DFT results

* Y5Mo2O12 (C2): r2SCAN+DMFT at 600 K, paramagnetic largest long-lived local moment along one axis in paramagnetic DMFT 0.71 μB